First-principles data

1. Ga2Al3BAs6 (No. 8), Cd_Al (site 3 of 3), 1 out of 18: HSE06 hybrid DFT (remark: doubtful: it includes the strain energy of another functional's geometry) substitution energy E_sub 1.72 eV
2. Au3In3S3Te2Se (Cm): r2SCAN meta-GGA (remark: doubtful: this method may have relaxed the cell to another structure than the given one) electronic DOS in a window of about ±0.4 eV centered on the Fermi energy 0.232 states/eV per atom, isotropic shear modulus μ (Hill approximation) 8.75 GPa, VRH Young's modulus 24.22 GPa, E_mix (ref. AuInSTe and AuInSSe, both R3m) -0.434 meV per atom